Calculated properties

ZnCd7S2Se2Te4 [Pm] was studied in HSE03 (remark: doubtful: it includes the strain energy of another functional's geometry), where its formation energy referenced to the R3m phases of Cd4SSeTe2 and Zn4SSeTe2 equals -2.398 meV atom⁻¹.